Computed values

We ran binary-encounter-Bethe (BEB) theory on Hartree-Fock orbitals with an ωB97M-V threshold on gaseous BMe2(tBu) (name: (tert-butyl)dimethylborane) (remark: this method missed its lab check) and found that its maximum total electron ionization cross section σ_max is 18.5 Å².

When gaseous InF3 (name: indium trifluoride) is calculated with binary-encounter-Bethe (BEB) theory on G0W0 levels//ωB97X-D3(BJ) (remark: this method missed its lab check), the maximum total electron ionization cross section σ_max is 7.51 Å².

We ran binary-encounter-Bethe (BEB) theory on G0W0 levels//ωB97X-D3(BJ) on gaseous SiHFBr (name: bromofluorosilyl radical) (remark: this method missed its lab check) and found that its maximum total electron ionization cross section σ_max is 8.48 Å².

When gaseous AlHI (name: hydridoiodoaluminium) is calculated with binary-encounter-Bethe (BEB) theory on G0W0 levels//ωB97X-D3(BJ) (remark: this method missed its lab check), the maximum total electron ionization cross section σ_max is 9.89 Å².

We ran binary-encounter-Bethe (BEB) theory on G0W0 levels//ωB97X-D3(BJ) on gaseous ZrCl(OH)3 (name: chlorotrihydroxozirconium) (remark: not checked against measurements) and found that its maximum total electron ionization cross section σ_max is 14.1 Å² and its peak position of the electron-impact ionization cross section is 82 eV.

We ran binary-encounter-Bethe (BEB) theory on G0W0 levels//ωB97X-D3(BJ) on gaseous BH2(SiH3) (name: (silyl)borane) (remark: this method missed its lab check) and found that its maximum total electron ionization cross section σ_max is 7.61 Å².

When gaseous RuMeCl2 (name: dichloro(methyl)ruthenium) is calculated with binary-encounter-Bethe (BEB) theory on G0W0 levels//ωB97X-D3(BJ) (remark: not checked against measurements), the maximum total electron ionization cross section σ_max is 15.9 Å² and the peak position of the electron-impact ionization cross section is 71 eV.

When gaseous Co(CO)2(NO)(PMe3) (name: dicarbonyl(nitrosyl)(trimethylphosphine)cobalt) is calculated with binary-encounter-Bethe (BEB) theory on Hartree-Fock orbitals with an ωB97M-V threshold (remark: not checked against measurements; its ionization threshold is unsure; spin-contaminated), the maximum total electron ionization cross section σ_max is 21.4 Å² and the peak position of the electron-impact ionization cross section is 91 eV.

We ran binary-encounter-Bethe (BEB) theory on G0W0 levels//ωB97X-D3(BJ) on gaseous tBu (name: tert-butyl radical) (remark: this method missed its lab check) and found that its maximum total electron ionization cross section σ_max is 12.0 Å².

When gaseous tBuF (name: tert-butyl fluoride) is calculated with binary-encounter-Bethe (BEB) theory on G0W0 levels//ωB97X-D3(BJ) (remark: this method missed its lab check), the maximum total electron ionization cross section σ_max is 12.1 Å².

We ran binary-encounter-Bethe (BEB) theory on Hartree-Fock orbitals with an ωB97M-V threshold on gaseous Zn(acac) (name: (acetylacetonato)zinc) (remark: this method missed its lab check) and found that its maximum total electron ionization cross section σ_max is 16.0 Å².

We ran binary-encounter-Bethe (BEB) theory on Hartree-Fock orbitals with an ωB97M-V threshold on gaseous AsHMe2 (name: dimethylarsine) (remark: this method missed its lab check) and found that its maximum total electron ionization cross section σ_max is 10.4 Å².

We ran binary-encounter-Bethe (BEB) theory on G0W0 levels//ωB97X-D3(BJ) on gaseous Mo(NH2) (name: amidomolybdenum) (remark: not checked against measurements; a structure keeps a stray imaginary mode) and found that its maximum total electron ionization cross section σ_max is 10.4 Å² and its peak position of the electron-impact ionization cross section is 63 eV.

When gaseous AgCl(NH3) (name: amminechlorosilver) is calculated with binary-encounter-Bethe (BEB) theory on G0W0 levels//ωB97X-D3(BJ) (remark: not checked against measurements), the maximum total electron ionization cross section σ_max is 13.4 Å² and the peak position of the electron-impact ionization cross section is 74 eV.

When gaseous SnCl2(OMe2) (name: dichloro(dimethyl ether)tin) is calculated with binary-encounter-Bethe (BEB) theory on G0W0 levels//ωB97X-D3(BJ) (remark: this method missed its lab check), the maximum total electron ionization cross section σ_max is 19.2 Å².

We ran binary-encounter-Bethe (BEB) theory on Hartree-Fock orbitals with an ωB97M-V threshold on gaseous In(SiH3)3 (name: tris(silyl)indium) (remark: this method missed its lab check) and found that its maximum total electron ionization cross section σ_max is 17.8 Å².

We ran binary-encounter-Bethe (BEB) theory on G0W0 levels//ωB97X-D3(BJ) on gaseous WCl5 (name: tungsten pentachloride) (remark: not checked against measurements) and found that its maximum total electron ionization cross section σ_max is 21.8 Å² and its peak position of the electron-impact ionization cross section is 68 eV.

We ran binary-encounter-Bethe (BEB) theory on G0W0 levels//ωB97X-D3(BJ) on gaseous Rh(MeCp)(CO)2 (name: dicarbonyl(methylcyclopentadienyl)rhodium) (remark: not checked against measurements) and found that its maximum total electron ionization cross section σ_max is 27.1 Å² and its peak position of the electron-impact ionization cross section is 78 eV.

We ran binary-encounter-Bethe (BEB) theory on G0W0 levels//ωB97X-D3(BJ) on gaseous MoFCl3 (name: trichlorofluoromolybdenum) (remark: not checked against measurements) and found that its maximum total electron ionization cross section σ_max is 15.7 Å² and its peak position of the electron-impact ionization cross section is 76 eV.

When gaseous SiF3(OAc) (name: (acetato)trifluorosilane) is calculated with binary-encounter-Bethe (BEB) theory on G0W0 levels//ωB97X-D3(BJ) (remark: this method missed its lab check), the maximum total electron ionization cross section σ_max is 12.6 Å².

When gaseous Rh(MeCp) (name: (methylcyclopentadienyl)rhodium) is calculated with binary-encounter-Bethe (BEB) theory on G0W0 levels//ωB97X-D3(BJ) (remark: not checked against measurements), the maximum total electron ionization cross section σ_max is 24.1 Å² and the peak position of the electron-impact ionization cross section is 70 eV.

We ran binary-encounter-Bethe (BEB) theory on G0W0 levels//ωB97X-D3(BJ) on gaseous InH(NMe3) (name: hydrido(trimethylamine)indium) (remark: this method missed its lab check) and found that its maximum total electron ionization cross section σ_max is 17.2 Å².

We ran binary-encounter-Bethe (BEB) theory on Hartree-Fock orbitals with an ωB97M-V threshold on gaseous InMe2(OSiMe3) (name: dimethyl(trimethylsiloxo)indium) (remark: this method missed its lab check) and found that its maximum total electron ionization cross section σ_max is 23.5 Å².

When gaseous Nb(NtBu)H2 (name: (tert-butylimido)dihydridoniobium) is calculated with binary-encounter-Bethe (BEB) theory on G0W0 levels//ωB97X-D3(BJ) (remark: not checked against measurements), the maximum total electron ionization cross section σ_max is 21.0 Å² and the peak position of the electron-impact ionization cross section is 69 eV.